Simulation summary

Within PBEsol on HSE06 geometries, the Al_Hf-Ti_Hf associate in HfZrO4 (Pc) (polar orthorhombic phase, Hf and Zr in alternate (001) planes, charge 0, spin 1/2, about C1 symmetry, nucleus: O with 1 Al at 2.02 Å, 1 Hf at 2.05 Å, 1 Zr at 2.19 Å and 1 O at 2.26 Å, 2.26 Å from the atom with the most spin) (remark: a lower, rearranged state exists) is found to have an isotropic hyperfine parameter a for ¹⁷O of -44.6 MHz, a ¹⁷O dipolar hyperfine coupling T (A∥ = a_iso + 2T) of -43.4 MHz, a C_Q(¹⁷O) of -3.45 MHz and a Voronoi spin population of the atom of 0.277 electrons.

Mg/Zr co-doped zinc-blende Al0.75Sc0.25N (4.17% Mg and 4.17% Zr, as fractions of cation sites) (fully relaxed, single Al32Sc12Zr2Mg2N48 SQS) was studied in r²SCAN+rVV10 (remark: not checked against measurements), where its energy above the wurtzite phase equals 116.3 meV per formula unit.

Within r²SCAN on r²SCAN+rVV10 geometries, a surface Hf atom (bonded to 6 O; 0.8 Å below the adsorbate-free surface's top heavy atom) beside intact adsorbed iPrOH on bare (001) surface of monoclinic HfO2 (areal coverage of 0.95 per square nanometer) (remark: the surface is metastable, as it has a lower form; at best metastable, as a reacted form is lower; a bond of the surface opens) is found to have a ground-state partial charge on Hf from Bader analysis of 2.64 e and a net Bader charge of the core-ionized hafnium atom, core-hole charge included of 2.78 e.

Within DFT (r2SCAN), Mg impurity in the Σ5 (001) twist GB of fcc Ir (solute coverage of one atom per 0.74 nm²) (remark: only its sign was checked against measurements) is found to have a Rice-Wang change in cleavage work per impurity atom (negative when embrittling), impurity at its minimum-energy site on either cleaved surface of -0.64 eV and an areal change in separation energy caused by the solute, for the most favorable site on either fracture surface of -0.14 J/m².

Within r²SCAN+rVV10, W(CO)6 on bare hex-La2O3(0001) (0.83 intact molecules per nm²) is found to have a surface distortion energy of 1.36 eV, an E(adsorbate in adsorbed geometry) − E(relaxed free adsorbate) of 2.00 eV, an interaction energy between the deformed adsorbate and the deformed surface of -4.54 eV and a non-local van der Waals contribution to the adsorption energy of -0.64 eV.

Within r²SCAN+rVV10, a surface O atom (bonded to Ge, and to Si of the adsorbate; 0.1 Å above the adsorbate-free surface's top heavy atom) beside the adsorbed product of the step O-H* + SiH(NMe2)3 → O-SiH(NMe2)2* + HNMe2 on Ge(100)-(2×1), with one OH and one H on each dimer, and every OH on the same side of the row (coverage 0.78 per nm²) (remark: the product may have lower forms) is found to have a d_O-Ge of 1.80 Å and an interatomic distance of the O-Si bond (substrate to adsorbate) of 1.63 Å.

A Zn atom (neighbours O at 1.85, 1.92 and 1.94 Å; nearest metal Ga at 2.90 Å; 2.46 Å from the defect) at an O vacancy (charge +2; the missing O was bonded to 3 In and 1 Zn; nearest metals In at 2.3 Å, In at 2.3 Å, Zn at 2.5 Å, In at 2.5 Å and Ga at 3.4 Å) in non-crystalline In–Ga–Zn oxide with [In]:[Ga]:[Zn] = 3:2:1 was studied in LAK ΔSCF on r²SCAN geometries (remark: not checked against measurements; a learned potential made the glass; includes a lasting rearrangement of the glass; without the cell's charged background, about 0.2 eV higher per unit of positive charge), where its core-electron binding energy shift ΔCEBE of Zn 2p from the Zn mean in the defect-free film equals 0.63 eV.

the first transition state in the aqueous cleavage of the Si-H bond of SiH2(GeH3)-H (a cluster model of SiGe) by NH2O⁻ (3 further explicit waters, etchant at 1 mol/L, associative path; at this point: Si-O forms) was studied in B3LYP-D4/C-PCM (remark: the vibrations don't confirm a saddle), where its distance between the central Si and the leaving H equals 1.482 Å, its magnitude of the imaginary vibrational frequency equals 25 cm^-1, its silicon–oxygen separation along the forming bond equals 2.662 Å and its forming bond–leaving group bond angle equals 77 °.

Within hybrid DFT (HSE06), F on O's site next to La on Zr's site in ZrSiO4 (I41/amd) (charge -1, spin 1/2, about Cs symmetry, nucleus: La with 7 O at 2.31 to 2.48 Å and 1 F at 2.54 Å, part of the defect, 3.78 Å from the atom with the most spin) (remark: this charge is never the stable one) is found to have a Voronoi spin population of the atom of 0.000 electrons.

O vacancy near the amorphous La2O3/amorphous HfO2 interface (at a depth of 0.5 Å in amorphous La2O3 from interface 1, with 1 Hf and 3 La nearest neighbors) was studied in hybrid DFT (HSE06) (remark: one site in one model; a lower structure may be missing; this method missed its lab check), where its ε(+2/+1) − E_VBM, a-La2O3 equals 3.34 eV, its depth of the (+2/+1) defect level below the conduction band edge of amorphous La2O3 equals 1.39 eV, its ε(+2/+1) − E_VBM, a-HfO2 equals 4.02 eV and its depth of the (+2/+1) defect level below the conduction band edge of amorphous HfO2 equals 1.53 eV.

Within PBEsol ΔSCF on r²SCAN+rVV10 geometries, a B atom (in BH2; bonded to 2 H, and to N and Ti of the surface) of the adsorbed product of the step BH3 → BH2* + H* on bare TiN (100) substrate (areal coverage of 0.86 per square nanometer) (remark: its lab check passed, but had no case like this; the product may have lower forms) is found to have a B 1s core-level binding energy relative to E_F (calibrated against one experimental peak) of 189.17 eV.

Within ωB97X-D3(BJ), the reactant adduct in the vapor-phase protolysis step BBr3 + CH3SH → BBr2SCH3 + HBr (total electron spin 0) is found to have a S − S(separated reactants) at 298 K and 1 bar of -157.4 J/(mol K) and a Hirshfeld group charge Q of the atoms originating from the first reactant of -0.41 e.

MgZnO2 (Pmc21) with F on 6.25% of the O sites (2.6×10²¹ cm⁻³) (ordered alloy, periodic array of neutral dopants, site beside 2 Mg and 2 Zn, at the undoped r2SCAN lattice, site symmetry m, no spin-orbit coupling) was studied in DFT (r2SCAN) (remark: the same calculation in HSE06 missed its lab check; another form is close in energy, and other methods may prefer it), where its calculated band gap change of the undoped host at the same electron concentration in a jellium background equals -0.062 eV, its blue shift of the absorption edge of the undoped host at the same electron concentration in jellium equals 1.539 eV, its optical effective mass m*_opt of the dopant-free host with as many extra electrons and a uniform neutralizing background equals 0.599 m_0 and its unscreened plasma frequency of the undoped host with the same number of electrons in a jellium background equals 2.47 eV.

gaseous Cr(CO)4(PH3) (name: tetracarbonyl(phosphine)chromium) was studied in PBE0-D3(BJ)//ωB97X-D3(BJ) (remark: not checked against measurements; the double hybrid and the other functionals disagree), where its vertical ionisation energy (VIE) equals 7.62 eV.

The B_Al-Y_Al associate in wurtzite AlN (P6_3mc) (charge +1, spin 1/2, about Cs symmetry, nucleus: N with 3 Al at 1.91 to 1.94 Å and 1 Y at 2.96 Å, with the most spin) was studied in hybrid DFT (HSE06), where its ¹⁴N A-tensor eigenvalue of smallest magnitude equals -11.4 MHz, its principal component of A(¹⁴N) with the second-largest magnitude equals -11.7 MHz, its principal ¹⁴N hyperfine coupling constant of largest magnitude equals 98.9 MHz and its core-polarization contribution to the ¹⁴N isotropic hyperfine coupling constant equals -36.7 MHz.

Within r²SCAN+rVV10, the etch step (*N)2(*NH)Si(NH2) + HCl(g) → (*N)(*NH)SiCl(NH2) + *NH (HCl breaking the Si-N back bond (to *N)) on amorphous Si3N4 functionalized with NH2 (4.3/nm²) and NH (4.3/nm²) (Si site with initial Si-N bond lengths of 1.71, 1.71, 1.81 and 1.85 Å, cleavage of the 1.85 Å bond, 1.16 nm² surface cell) (remark: its edge-sharing tetrahedra may be unusually reactive; one patch of a glass that a learned potential made; one site of one small amorphous model; the surface is metastable, as it has a lower form) is found to have a length of the new silicon–chlorine bond in the reaction product of 2.11 Å and a length of the new nitrogen–hydrogen bond in the reaction product of 1.02 Å.

The Ag_Ti defect in rutile TiO2 (P4_2/mnm) (charge -2, spin 1/2, about C2h symmetry, nucleus: Ti with 6 O at 1.81 to 2.03 Å, 2.95 Å from the atom with the most spin, mean of 2 alike) was studied in DD-PBE0 on HSE06 geometries, where its Voronoi spin population of the atom equals -0.006 electrons.

an O atom in an interstitial position near the boundary between orthorhombic Hf0.5Zr0.5O2(100) and amorphous SiO2 (d = 0.8 Å into a-SiO2 (interface 2), coordination 1 O + 1 Si for charge +2 and 1 Hf + 2 Si for charge -2) was studied in HISS (remark: one site in one model; the same calculation in HSE06 missed its lab check), where its effective correlation energy U_eff at charge state 0 equals 2.02 eV.

A Ga atom (bonded to 4 O; 3.88 Å from the defect) at an O vacancy holding one H (charge -1; as H on metal; the missing O was bonded to 4 Zn; nearest metals Zn at 1.6 Å, Zn at 1.7 Å, Zn at 1.7 Å, Zn at 2.2 Å and Zn at 3.5 Å) in amorphous Ga-Zn-O with Ga:Zn = 1:5 was studied in DFT (r2SCAN) (remark: such values missed their lab check; a learned potential made the glass; metals trap two of the electrons, and in HSE06 such forms are almost never as stable as charge +1), where its C_Q(⁷¹Ga) equals 28.6 MHz and its EFG asymmetry parameter η equals 0.68.

Within DFT (r2SCAN), Zr on Y's site next to Zr on Y's site in cubic Y2O3 (Ia-3) (in its lowest form at each charge) (remark: the supercell may bias an open shell's anisotropy; not checked against measurements) is found to have a minimum dE_f/dε over defect orientations for biaxial tensile strain in the (001) plane, q = -1, E_F at the VBM of 44 meV/%, a maximum dE_f/dε over defect orientations for biaxial tensile strain in the (001) plane, q = -1, E_F at the VBM of 63 meV/%, a strain derivative of the defect formation energy for uniaxial stress along [110] (tensile strain positive), charge state -1, E_F at the VBM, minimum over defect orientations of -13 meV/% and a formation energy change per unit tensile strain under [110] uniaxial stress, highest value over orientations, q = -1, E_F at the valence band maximum of 48 meV/%.

The Y_Hf defect in hafnon (HfSiO4) (charge 0, spin 1/2, about C1 symmetry, nucleus: O with 1 Si at 1.60 Å, 1 Hf at 2.14 Å and 1 Y at 2.36 Å, 2.45 Å from the atom with the most spin) was studied in r²SCAN on HSE06 geometries (remark: the defect's images may have set the spin's place), where its C_Q(¹⁷O) equals 3.52 MHz and its Voronoi spin population of the atom equals 0.085 electrons.

the reaction cyclo[CCCH2CCHCHCHCH]* → CH2CCHCHCHCHCC* on Al/Cu-terminated θ-CuAl2(101) was studied in rev-vdW-DF2 (remark: this method missed its lab check), where its activation energy from the adsorbed reactant equals 1.15 eV.

An O atom (bonded to 4 Zn; 2.96 Å from the defect) at an O vacancy holding one H (charge -1; as H on metal; the missing O was bonded to 2 Ga and 2 Zn; nearest metals Zn at 1.8 Å, Zn at 2.2 Å, Ga at 2.7 Å, Ga at 3.1 Å and Ga at 3.4 Å) in non-crystalline In–Ga–Zn oxide with [In]:[Ga]:[Zn] = 1:3:6 was studied in DFT (r2SCAN) (remark: such values missed their lab check; a learned potential made the glass; it may ionize in a larger cell; metals trap two of the electrons, and in HSE06 such forms are almost never as stable as charge +1; the sign means little, as η is near 1), where its nuclear quadrupole coupling constant C_Q of ¹⁷O equals -1.26 MHz and its EFG asymmetry parameter η equals 0.94.

CH3CC* → CH2CC* + H* over the clean Al-terminated D023-ZrAl3(110) surface was studied in rev-vdW-DF2 (remark: not checked against measurements), where its reaction energy at infinite separation of the adsorbed species equals 0.10 eV.